{"formula": "ZrTa₄Mo", "sg": "Amm2, No. 38", "case": "+1.5% biaxial strain in the (010) plane", "xc": "r2SCAN", "longest Ta–X distance (X = first-shell neighbor) [Å]": 3.561, "perpendicular strain ε⊥ along the (010) normal [%]": -1.796}
{"formula": "Ta3Mo5", "sg": "Imm2", "xc": "r2SCAN", "longest Ta–X distance (X = first-shell neighbor) [Å]": 3.241}